Calculated properties

At the LDA+SOC level, InLiO [P4/mmm] shows a DOS near E_F (about ±0.2 eV) of 0.161 states/eV per atom and an average electron speed at the Fermi level of 7.325 10⁵ m/s.
At the GFN1-xTB (tight binding) level, Si7C3 [R3m] (+0.75% isotropic strain within the (0001) plane) shows a DOS near E_F (about ±0.2 eV) of 0.102 states/eV per atom, a strain energy per atom of 1.185 meV atom⁻¹ and a mean in-plane stress (negative in compression) of 1.768 GPa.
According to PBE+D4, CuGaOSe [Pmm2] (at 2 GPa) has a DOS near E_F (about ±0.2 eV) of 0.493 states/eV per atom.
At the r2SCAN level, AuFeOS [R3m] (+1.2% isotropic strain within the (0001) plane) (remark: doubtful: the average over energy may be far from the value at the Fermi level itself, and can even change the other way) shows a DOS near E_F (about ±0.2 eV) of 0.421 states/eV per atom, an average electron speed at the Fermi level of 3.307 10⁵ m/s and a spin polarization P close to the Fermi level of -32.48 %.
At the r2SCAN+D3(BJ) level, Mg3Au [P6_3/mmc] (under biaxial strain of +1.6% in the (0001) plane, other dimensions fixed) shows a DOS near E_F (about ±0.2 eV) of 0.299 states/eV per atom.
According to r2SCAN+D4, La3Si2 [P4/mbm] has a DOS near E_F (about ±0.2 eV) of 1.012 states/eV per atom.
At the PBEsol level, Zr2MoRu3Si3 [Amm2] shows a DOS near E_F (about ±0.2 eV) of 0.582 states/eV per atom.
According to PBEsol, Fe7Ni [Cmmm] has a DOS near E_F (about ±0.2 eV) of 1.146 states/eV per atom, a spin polarization P close to the Fermi level of -14.25 % and a largest single-site spin moment (m_max) of 2.469 μ_B.
According to PW91, W2MoGeSi5 [Cm] has a DOS near E_F (about ±0.2 eV) of 0.109 states/eV per atom.
At the rSCAN level, ordered Sn0.25Si0.25Ge0.5 [P3m1] shows a DOS near E_F (about ±0.2 eV) of 0.027 states/eV per atom.
At the PBE+D3(BJ) level, NbWS4 [Cm] (-2.4% isotropic strain within the (100) plane) shows a DOS near E_F (about ±0.2 eV) of 0.474 states/eV per atom, a strain energy per atom of 18.26 meV atom⁻¹ and a mean in-plane stress (negative in compression) of -6.902 GPa.
According to LDA, HfTiNb2C2N2 [P3m1] (uniaxial ε_[11-20] = +2%, ε_⊥ = 0) has a DOS near E_F (about ±0.2 eV) of 0.225 states/eV per atom, a strain energy per atom of 7.063 meV atom⁻¹ and an applied uniaxial stress (σ > 0 for tension) of 10.87 GPa.
According to rVV10, MoVP2 [Imm2] (using the NbVP2 cell parameters) has a DOS near E_F (about ±0.2 eV) of 0.608 states/eV per atom and an average electron speed at the Fermi level of 3.229 10⁵ m/s.
According to LDA, Al3NSb2 [P3m1] has a DOS near E_F (about ±0.2 eV) of 0.285 states/eV per atom.
According to r2SCAN, rock-salt NbC [Fm-3m] (using the NbN cell parameters) has a DOS near E_F (about ±0.2 eV) of 0.338 states/eV per atom.
According to PBEsol, Ag2Ni3Sn2 [C2/m] (under biaxial strain of -3.6% in the (001) plane, other dimensions fixed) has a DOS near E_F (about ±0.2 eV) of 0.567 states/eV per atom, a strain energy per atom of 34.05 meV atom⁻¹ and a mean in-plane stress (negative in compression) of -9.876 GPa.
According to LDA, Pt2Pd2GeSi3 [Pm] (-3.6% uniaxial strain along [100]) has a DOS near E_F (about ±0.2 eV) of 0.282 states/eV per atom.
According to PBEsol, Pt3PdGeSi3 [Pm] has a DOS near E_F (about ±0.2 eV) of 0.235 states/eV per atom.
According to PBEsol, Ir7Ni [C2/m] (under biaxial strain of +2.4% in the (100) plane, other dimensions fixed) has a DOS near E_F (about ±0.2 eV) of 1.190 states/eV per atom, a strain energy per atom of 40.66 meV atom⁻¹ and a mean in-plane stress (negative in compression) of 18.49 GPa.
At the PBEsol level, MnCo2 [P-3m1] shows a DOS near E_F (about ±0.2 eV) of 1.528 states/eV per atom and an average electron speed at the Fermi level of 2.883 10⁵ m/s.
At the LAK level, HfSi4CGe4 [R3m] shows a DOS near E_F (about ±0.2 eV) of 0.406 states/eV per atom.
According to r2SCAN, WSiC2 [I-42d] has a DOS near E_F (about ±0.2 eV) of 0.616 states/eV per atom.
According to r2SCAN, NiAs-type AlP [P6_3/mmc] (-0.5% isotropic strain within the (0001) plane) has a DOS near E_F (about ±0.2 eV) of 0.124 states/eV per atom, a strain energy per atom of 0.591 meV atom⁻¹ and a mean in-plane stress (negative in compression) of -1.202 GPa.
According to optB86b-vdW, HfTiC [R3m] (+0.5% biaxial strain in the (10-10) plane) has a DOS near E_F (about ±0.2 eV) of 0.599 states/eV per atom and an average electron speed at the Fermi level of 3.171 10⁵ m/s.